Calculated properties

Q: What does PBEsol ΔSCF on HSE06 geometries give for a Si atom (bonded to 4 N at 1.67 to 1.90 Å; 3.3 Å from the defect's centre; 0.4 Å into the amorphous Si3N4 from the interface at the N face (000-1) of Al0.25Ga0.75N) at an N vacancy (charge +1; 1.4 Å into the amorphous Si3N4 from the interface at the N face (000-1) of Al0.25Ga0.75N) in a stack of slab of Al₀.₂₅Ga₀.₇₅N with Si₃N₄-covered polar faces (remark: atoms' shifts narrowly missed their lab check; one small model of the interface; atoms move off their sites; the frozen core made Si's shifts 12% too large in test molecules)?
A: The Si 2p binding energy shift relative to the average inside the defect-free amorphous Si₃N₄ is 0.17 eV, the initial-state contribution to the Si 2p core-level shift relative to the mean line position inside defect-free amorphous Si₃N₄ is 0.29 eV and the final-state contribution to the Si 2p core-level shift relative to the mean line inside defect-free amorphous Si₃N₄ is -0.12 eV.

Task: estimate the PBEsol ΔSCF on HSE06 geometries result for a Si atom (bonded to 3 Si at 2.35 to 2.41 Å; 2.1 Å from the defect's centre; 3.0 Å into the Si from the interface) at a Si vacancy (charge -1; spin moment 1 μB; 4.8 Å into the Si from the interface) in a stack of SiO2 on Si(110) (remark: atoms' shifts narrowly missed their lab check; one small model of the interface; the mean of any spin-split line; the frozen core made Si's shifts 12% too large in test molecules).
Answer: Si 2p chemical shift relative to the same atom in the absence of the defect -0.87 eV

Q: What does r²SCAN ΔSCF give for a substitutional Os impurity in elemental silicon (charge 0, atom: Si with 1 Os at 2.32 Å and 3 Si at 2.37 Å, 2.3 Å from the defect) (remark: such values missed their lab check; one k-point can split like atoms by about 0.3 eV; the frozen core may make Si's shifts 10 to 20% too large)?
A: The EB(Si 2p) − EB(Si 2p, perfect crystal) is -0.20 eV, the initial-state contribution to the Si 2p core-level shift relative to the perfect crystal is -0.18 eV and the final-state contribution to the Si 2p core-level shift relative to the perfect crystal is -0.02 eV.

Task: estimate the r²SCAN ΔSCF on HSE06 geometries result for a Si atom (bonded to 3 Si at 2.35 Å and 1 Ge at 2.38 Å; 8.9 Å into the Si0.75Ge0.25 from the interface) in a stack of SiO₂ on Si₀.₇₅Ge₀.₂₅(001) pseudomorphic to Si (remark: atoms' shifts narrowly missed their lab check; one small model of the interface; the alloy is an ordered stand-in; the frozen core made Si's shifts 12% too large in test molecules).
Answer: silicon 2p binding energy minus its average over the interior of the Si₀.₇₅Ge₀.₂₅ -0.01 eV

Task: estimate the HSE06 ΔSCF on r²SCAN geometries result for an Al substitutional on Si neighboring an O vacancy in sinoite (disilicon dinitride oxide) (charge -1, atom: Si with 3 N at 1.78 to 1.79 Å, 1.4 Å from the defect) (remark: such values missed their lab check; the frozen core may make Si's shifts 10 to 20% too large).
Answer: EB(Si 2p) − EB(Si 2p, perfect crystal) -1.60 eV

Task: estimate the HSE06 ΔSCF on r²SCAN geometries result for a vacancy of C next to interstitial H in 4H-SiC in P63mc (4H polytype, charge -1, on the C site with 4 Si at 1.89 Å, atom: Si with 1 H at 1.64 Å and 3 C at 1.90 to 1.92 Å, 1.6 Å from the defect) (remark: such values missed their lab check; the frozen core may make Si's shifts 10 to 20% too large).
Answer: silicon 2p core-electron binding energy minus its value at the same site in the defect-free lattice -1.49 eV and ΔEB(Si 2p) relative to the perfect-crystal Si site average -1.47 eV

Q: What does r²SCAN ΔSCF give for Si on Hf's site next to interstitial O in HfZrO4 in Pc (polar orthorhombic phase, Hf and Zr in alternate (001) planes, charge -2, on the O site with 2 Hf at 2.04 to 2.13 Å and 1 Zr at 2.17 Å and the O site with 2 Zr at 2.03 to 2.16 Å and 1 Hf at 2.13 Å, atom: Si with 4 O at 1.66 to 1.70 Å, part of the defect) (remark: such values missed their lab check; the frozen core may make Si's shifts 10 to 20% too large)?
A: The Si 2p binding energy minus that of silicon substituting for hafnium in charge state 0 is -0.59 eV, the initial-state contribution to the Si 2p core-level shift relative to substitutional Si on the Hf site in charge state 0 is -0.52 eV and the core-hole screening contribution to the Si 2p binding-energy shift with respect to substitutional Si_Hf with charge 0 is -0.07 eV.

Q: What does PBEsol ΔSCF on HSE06 geometries give for a Si atom (bonded to 1 H at 1.50 Å and 4 O at 1.69 to 1.74 Å; bonded to the added H; 5.1 Å into the amorphous SiO2 from the interface at the C face (000-1) of 4H-SiC) at interstitial H (charge -1; 4.7 Å into the amorphous SiO2 from the interface at the C face (000-1) of 4H-SiC) in a stack of SiO2 on the polar faces of 4H-SiC (remark: atoms' shifts narrowly missed their lab check; one small model of the interface; the frozen core made Si's shifts 12% too large in test molecules; includes this model's interface dipole)?
A: The ΔEB(Si 2p) relative to the mean EB inside the 4H-SiC without the defect is 0.35 eV, the initial-state contribution to the Si 2p core-level shift relative to the mean line position inside defect-free 4H-SiC is -0.99 eV and the final-state shift ΔE_final(Si 2p) vs. the mean line inside defect-free 4H-SiC is 1.34 eV.

Task: estimate the PBEsol ΔSCF on HSE06 geometries result for a Si atom (bonded to 4 O at 1.58 to 1.77 Å; 2.4 Å from the defect's centre; 5.3 Å into the amorphous SiO2 from the interface) at interstitial H (charge +1; 5.7 Å into the amorphous SiO2 from the interface) in a stack of bilayer of a-HfO₂ on top of a-SiO₂ (remark: atoms' shifts narrowly missed their lab check; one small model of the interface; the frozen core made Si's shifts 12% too large in test molecules).
Answer: Si 2p chemical shift relative to the same atom in the absence of the defect 1.57 eV, initial-state Si 2p binding energy shift relative to the same atom in the defect-free structure 1.59 eV and core-hole screening contribution to the Si 2p shift with respect to the same atom in the absence of the defect -0.02 eV

Q: What does r²SCAN ΔSCF on HSE06 geometries give for a Si atom (bonded to 1 H at 1.49 Å and 3 Si at 2.33 to 2.35 Å; 0.7 Å into the Si from the Si/SiO2 interface at the channel's upper face) in a stack of (110) silicon with HfO₂ over an interlayer of SiO₂ (remark: atoms' shifts narrowly missed their lab check; one small model of the interface; the frozen core made Si's shifts 12% too large in test molecules)?
A: The Si 2p chemical shift from the average binding energy in the bulk-like region of the elemental Si is 0.00 eV.

Task: estimate the r²SCAN ΔSCF on HSE06 geometries result for a Si atom (bonded to 3 O at 1.62 to 1.65 Å and 1 Si at 2.46 Å; 1.3 Å from the defect's centre; 3.6 Å into the amorphous SiO2 from the interface) at an O vacancy (charge 0; 4.6 Å into the amorphous SiO2 from the interface) in a stack of layer of (100)-oriented o-Hf₀.₅Zr₀.₅O₂ with an amorphous SiO₂ underlayer (remark: atoms' shifts narrowly missed their lab check; one small model of the interface; the alloy is an ordered stand-in; the frozen core made Si's shifts 12% too large in test molecules).
Answer: Si 2p chemical shift relative to the same atom in the absence of the defect -0.52 eV

Task: estimate the HSE06 ΔSCF on r²SCAN geometries result for Si on the N site in beta-trisilicon tetranitride (charge +1, on the N site with 3 Si at 1.73 Å, atom: Si with 1 N at 1.94 Å and 3 Si at 2.18 Å, part of the defect) (remark: such values missed their lab check; the frozen core may make Si's shifts 10 to 20% too large).
Answer: EB(Si 2p) − EB(Si 2p, perfect crystal) -2.36 eV